Simulation summary

1. B19 VPt (Pmma): vdW-DF3-opt2 N(E) within ~0.2 eV of EF 0.964 states/eV per atom, Fermi-surface average of vF 3.345 10⁵ m/s
2. La2RuLi3 (R-3m), on the lattice of La2RuZn3: HSE06 N(E) within ~0.2 eV of EF 0.633 states/eV per atom
3. Hf2MoAu (P4/mmm): LDA N(E) within ~0.2 eV of EF 0.726 states/eV per atom, Fermi-surface average of vF 4.333 10⁵ m/s
4. dinickel silicide (P-62m): r2SCAN N(E) within ~0.2 eV of EF 0.369 states/eV per atom